Calculated properties

compound & space group & theory & result \\
\hline
C$_{13}$H$_{15}$ClO$_{7}$ & P1 & r2SCAN+rVV10 & mean Bader basin volume (C) 8.3 Å³; mean Bader basin volume (H) 4.8 Å³; mean Bader basin volume (O) 15.6 Å³; mean Bader basin volume (Cl) 29.0 Å³ \\
Rb$_{4}$Cu$_{2}$BiAs & Amm2 & r2SCAN+rVV10 & mean Bader basin volume (Rb) 30.7 Å³; mean Bader basin volume (Cu) 25.8 Å³; mean Bader basin volume (Bi) 53.6 Å³; mean Bader basin volume (As) 40.4 Å³ \\
C$_{11}$H$_{16}$N$_{6}$O$_{6}$ & P$\bar{1}$ & r2SCAN+rVV10 & mean Bader basin volume (C) 7.9 Å³; mean Bader basin volume (H) 3.2 Å³; mean Bader basin volume (O) 17.9 Å³; mean Bader basin volume (N) 15.6 Å³ \\
BaPd5Sb3 & Cmcm & DFT-r2SCAN & mean Bader basin volume (Ba) 27.9 Å³; mean Bader basin volume (Pd) 19.7 Å³; mean Bader basin volume (Sb) 22.9 Å³ \\
AgCr$_{4}$SnSe$_{8}$ & F$\bar{4}$3m & DFT-r2SCAN & mean Bader basin volume (Ag) 23.5 Å³; mean Bader basin volume (Cr) 11.1 Å³; mean Bader basin volume (Sn) 24.9 Å³; mean Bader basin volume (Se) 28.3 Å³ \\
KLi$_{2}$AgI$_{4}$ & I$\bar{4}$2m & r2SCAN+rVV10 & mean Bader basin volume (K) 22.4 Å³; mean Bader basin volume (Li) 4.7 Å³; mean Bader basin volume (Ag) 23.3 Å³; mean Bader basin volume (I) 53.8 Å³ \\
Mg$_{6}$MnFeO$_{8}$ & P4/mmm & r2SCAN+U & mean Bader basin volume (Mg) 4.6 Å³; mean Bader basin volume (Mn) 8.9 Å³; mean Bader basin volume (Fe) 8.8 Å³; mean Bader basin volume (O) 13.8 Å³ \\
Y$_{2}$ZnAl$_{2}$ & Immm & DFT-r2SCAN & mean Bader basin volume (Y) 18.6 Å³; mean Bader basin volume (Zn) 26.6 Å³; mean Bader basin volume (Al) 23.7 Å³ \\
RaAl2O4 & P6322 & DFT-r2SCAN & mean Bader basin volume (Ra) 28.9 Å³; mean Bader basin volume (Al) 3.5 Å³; mean Bader basin volume (O) 17.8 Å³ \\
MnInAlSe4 & I-4 & r2SCAN+rVV10 & mean Bader basin volume (Mn) 15.4 Å³; mean Bader basin volume (In) 20.6 Å³; mean Bader basin volume (Al) 6.3 Å³; mean Bader basin volume (Se) 35.7 Å³ \\
CrRh2O6 & P-31m & DFT-r2SCAN & mean Bader basin volume (Cr) 7.2 Å³; mean Bader basin volume (Rh) 10.3 Å³; mean Bader basin volume (O) 10.2 Å³ \\
TiTa$_{4}$Ir$_{5}$ & P4/mmm & DFT-r2SCAN & mean Bader basin volume (Ti) 8.5 Å³; mean Bader basin volume (Ta) 12.9 Å³; mean Bader basin volume (Ir) 19.2 Å³ \\
Ag$_{8}$Zn$_{4}$Ga & C2/m & DFT-r2SCAN & mean Bader basin volume (Ag) 17.5 Å³; mean Bader basin volume (Zn) 13.6 Å³; mean Bader basin volume (Ga) 15.9 Å³ \\
La2MgSnN & P4/mmm & DFT-r2SCAN & mean Bader basin volume (La) 23.3 Å³; mean Bader basin volume (Mg) 8.8 Å³; mean Bader basin volume (Sn) 45.5 Å³; mean Bader basin volume (N) 18.3 Å³ \\
CuZn & C2/m & DFT-r2SCAN & mean Bader basin volume (Cu) 12.6 Å³; mean Bader basin volume (Zn) 12.4 Å³ \\
NdMg$_{12}$ & I4/mmm & DFT-r2SCAN & mean Bader basin volume (Nd) 28.6 Å³; mean Bader basin volume (Mg) 16.5 Å³ \\
Ti4MnIr5 & P4/mmm & DFT-r2SCAN & mean Bader basin volume (Ti) 8.7 Å³; mean Bader basin volume (Mn) 10.2 Å³; mean Bader basin volume (Ir) 20.6 Å³ \\
NH$_{4}$GdP$_{4}$O$_{12}$ & C2/c & DFT-r2SCAN & mean Bader basin volume (N) 15.4 Å³; mean Bader basin volume (H) 2.6 Å³; mean Bader basin volume (Gd) 14.0 Å³; mean Bader basin volume (P) 2.8 Å³; mean Bader basin volume (O) 15.8 Å³ \\
KTlTeCl6 & P-31c & r2SCAN+rVV10 & mean Bader basin volume (K) 21.9 Å³; mean Bader basin volume (Tl) 32.9 Å³; mean Bader basin volume (Te) 17.1 Å³; mean Bader basin volume (Cl) 34.7 Å³ \\
Hf$_{10}$AgSb$_{5}$ & I422 & DFT-r2SCAN & mean Bader basin volume (Hf) 17.4 Å³; mean Bader basin volume (Ag) 22.7 Å³; mean Bader basin volume (Sb) 28.4 Å³ \\
CaMgPd$_{2}$ & P4/mmm & DFT-r2SCAN & mean Bader basin volume (Ca) 13.2 Å³; mean Bader basin volume (Mg) 5.8 Å³; mean Bader basin volume (Pd) 27.5 Å³ \\
ferric orthophosphate (FePO$_{4}$) & Pna2$_{1}$ & r2SCAN+U & mean Bader basin volume (Fe) 9.9 Å³; mean Bader basin volume (P) 2.8 Å³; mean Bader basin volume (O) 18.9 Å³ \\
Fe2IrPt2 & Immm & DFT-r2SCAN & mean Bader basin volume (Fe) 9.6 Å³; mean Bader basin volume (Ir) 17.4 Å³; mean Bader basin volume (Pt) 16.9 Å³ \\
InV$_{4}$Se$_{8}$ & R$\bar{3}$m & DFT-r2SCAN & mean Bader basin volume (In) 18.0 Å³; mean Bader basin volume (V) 10.4 Å³; mean Bader basin volume (Se) 29.7 Å³ \\
Sc$_{6}$PdP$_{2}$S$_{3}$ & C2/m & DFT-r2SCAN & mean Bader basin volume (Sc) 10.7 Å³; mean Bader basin volume (Pd) 27.8 Å³; mean Bader basin volume (P) 26.8 Å³; mean Bader basin volume (S) 25.2 Å³ \\
Hf$_{3}$O$_{3}$N$_{2}$ & Cmc2$_{1}$ & DFT-r2SCAN & mean Bader basin volume (Hf) 10.9 Å³; mean Bader basin volume (O) 14.8 Å³; mean Bader basin volume (N) 17.4 Å³ \\
MgFe3Ru3P4 & P-6m2 & DFT-r2SCAN & mean Bader basin volume (Mg) 5.6 Å³; mean Bader basin volume (Fe) 11.0 Å³; mean Bader basin volume (Ru) 14.0 Å³; mean Bader basin volume (P) 15.2 Å³ \\
Ti2NbAlC & P4/mmm & DFT-r2SCAN & mean Bader basin volume (Ti) 11.2 Å³; mean Bader basin volume (Nb) 17.8 Å³; mean Bader basin volume (Al) 21.4 Å³; mean Bader basin volume (C) 12.7 Å³ \\
BaCa$_{2}$Ti$_{2}$O$_{7}$ & I4/mmm & DFT-r2SCAN & mean Bader basin volume (Ba) 20.1 Å³; mean Bader basin volume (Ca) 12.2 Å³; mean Bader basin volume (Ti) 6.7 Å³; mean Bader basin volume (O) 13.4 Å³ \\
Y2CuInSe4 & Cmcm & r2SCAN+rVV10 & mean Bader basin volume (Y) 15.2 Å³; mean Bader basin volume (Cu) 14.3 Å³; mean Bader basin volume (In) 26.8 Å³; mean Bader basin volume (Se) 32.1 Å³ \\
DyAl3 & R-3m & DFT-r2SCAN & mean Bader basin volume (Dy) 17.5 Å³; mean Bader basin volume (Al) 19.7 Å³ \\
Mg3HfRh4 & R-3m & DFT-r2SCAN & mean Bader basin volume (Mg) 5.2 Å³; mean Bader basin volume (Hf) 12.7 Å³; mean Bader basin volume (Rh) 23.6 Å³ \\